First-principles data

interfacial Pd in the Ir(111)/Ti-TiN(111) coincidence interface (Ti-terminated TiN), solute at its lowest-energy site, one per 1.02 nm², with TiN strained 0.8% and 0.8% to fit a 16:13 surface-cell match at 13.9° rotation / r2SCAN (remark: an idealized interface, with no sites tried inside the TiN) / minimum Pd-Ti distance from the solute 2.39 Å / minimum Pd-Ir distance from the solute 2.70 Å / QTAIM charge of the Pd solute -0.27 e / local magnetic moment of the Pd solute from Hirshfeld analysis 0.00 Bohr magnetons / Pd solute Voronoi volume 14.9 Å³